Simulation summary

1. tausonite (SrTiO3), Mg_i defect: r²SCAN with HSE06 band edges (remark: a lower state may be missing; a further charge may be stable) highest stable charge state 2 e, minimum stable charge q_min 0.00 e
2. tetragonal BaTiO3 [P4mm], La on Ti's site: DD-RSH-CAM (remark: the perfect host is probably unstable at 0 K; a further charge may be stable; this method missed its lab check) highest stable charge state 0.00 e, minimum stable charge q_min -1 e
3. c-BP, zinc substituting for boron: HSE06 (remark: a further charge may be stable; not checked against measurements) highest stable charge state 0.00 e, minimum stable charge q_min -1 e
4. hexagonal La2O3, Si_i defect: DD-RSH-CAM (remark: a further charge may be stable; a lower state may be missing; this method missed its lab check) highest stable charge state 4 e, minimum stable charge q_min 0.00 e
5. orthorhombic SrBi2Ta2O9 [Cmc21], H_i defect: HSE06 (remark: a lower state may be missing) highest stable charge state 1 e, minimum stable charge q_min 0.00 e
6. cassiterite (SnO2), As_i defect: r²SCAN with HSE06 band edges (remark: a lower state may be missing) highest stable charge state 5 e, minimum stable charge q_min 0.00 e
7. monoclinic B4C [Cm], As_i defect: r²SCAN with HSE06 band edges (remark: a lower state may be missing; a charge may not be stable; a further charge may be stable; the guest may have taken a host atom's site) highest stable charge state 3 e
8. orthorhombic ordered Hf0.5Zr0.5O2 [Cmmm], P_O defect, on the 4g site with 1 Hf + 2 Zr neighbours at a mean 2.10 Å: DD-RSH-CAM (remark: a further charge may be stable; this method missed its lab check) highest stable charge state 5 e, minimum stable charge q_min -1 e
9. romarchite (SnO), Ag_i defect: r²SCAN+rVV10 with HSE06 band edges (remark: a lower state may be missing; this method missed its lab check) highest stable charge state 1 e, minimum stable charge q_min 0.00 e
10. cubic ordered In0.75Al0.25As [P-43m], W_Al defect, an ordered alloy: r²SCAN+rVV10 with HSE06 band edges (remark: a charge may not be stable; a further charge may be stable) highest stable charge state 2 e
11. tetragonal ordered Ge0.25Si0.75 [P-4m2], As_Ge defect, an ordered alloy: r²SCAN with HSE06 band edges (remark: a further charge may be stable; this method missed its lab check) highest stable charge state 1 e, minimum stable charge q_min 0.00 e
12. zinc-blende InAs [F-43m], interstitial P: HSE06 (remark: a lower state may be missing; this method missed its lab check) highest stable charge state 1 e, minimum stable charge q_min 0.00 e
13. zinc-blende GeSi [F-43m], La on Si's site: DD-RSH-CAM (remark: this method missed its lab check) highest stable charge state 1 e, minimum stable charge q_min -1 e
14. Ta3N5 [Cmcm], Na on Ta's site, on the 4c site with 6 N neighbours at a mean 2.08 Å: r²SCAN with HSE06 band edges (remark: a charge may not be stable; a further charge may be stable) highest stable charge state 0.00 e, minimum stable charge q_min -4 e
15. rhombohedral ZnInGaO4 [R3m], In-site vanadium: r²SCAN with HSE06 band edges (remark: this method missed its lab check) highest stable charge state 2 e, minimum stable charge q_min 0.00 e
16. monoclinic ZrO2 [P21/c], interstitial Al: DD-RSH-CAM (remark: a lower state may be missing; a further charge may be stable; this method missed its lab check) highest stable charge state 3 e, minimum stable charge q_min 0.00 e
17. InAl7N8 [Cm], Ni on Al's site, an ordered alloy, on the 2a site with 4 N neighbours at a mean 1.91 Å: r²SCAN with HSE06 band edges (remark: a charge may not be stable; this method missed its lab check) highest stable charge state 2 e, minimum stable charge q_min -2 e
18. 4H-SiC [P63mc], Pt_i defect: r²SCAN with HSE06 band edges (remark: a lower state may be missing; a further charge may be stable) highest stable charge state 2 e, minimum stable charge q_min 0.00 e
19. zinc-blende GaSb [F-43m], interstitial N: DD-RSH-CAM (remark: a further charge may be stable; a lower state may be missing; this method missed its lab check) highest stable charge state 0.00 e, minimum stable charge q_min -1 e
20. GaP, Ta_Ga defect: r²SCAN with HSE06 band edges highest stable charge state 2 e, minimum stable charge q_min -1 e
21. quartz-type GeO2, F_O defect: r²SCAN with HSE06 band edges (remark: this method missed its lab check) highest stable charge state 1 e, minimum stable charge q_min -1 e
22. rhombohedral GeTe, O_i defect: HSE06 (remark: a further charge may be stable; a lower state may be missing; this method missed its lab check) highest stable charge state 0.00 e, minimum stable charge q_min -2 e
23. alpha-Si3N4 [P31c], B on Si's site, on the 6c site with 4 N neighbours at a mean 1.73 Å: HSE06 (remark: a further charge may be stable; not checked against measurements) highest stable charge state 0.00 e, minimum stable charge q_min -1 e
24. 2H-WS2, Si_S defect: HSE06 highest stable charge state 0.00 e, minimum stable charge q_min -2 e